First-principles data

We ran r2SCAN on SrCuSbS₃ (P2₁/m) and found that its wavenumber ν̃ of the most intense IR line is 134 1/cm, its IR intensity of the most intense mode is 1098 km/mol, its sum of infrared (IR) band intensities is 3656 km/mol and its max. polar LO freq. is 285 1/cm.
When positive charge carriers (holes) in ammoniated mercury (Hg(NH₂)Cl) (Pmma) is calculated with r²SCAN + spin-orbit coupling, the Seebeck coefficient at 900 K and a carrier concentration of 1e+18 cm⁻³ is 750 μV/K, the Seebeck coefficient at 900 K and a carrier concentration of 1e+19 cm⁻³ is 552 μV/K, the Seebeck coefficient at 900 K and a carrier concentration of 1e+20 cm⁻³ is 356 μV/K and the Seebeck coefficient at 900 K and a carrier concentration of 1e+21 cm⁻³ is 171 μV/K.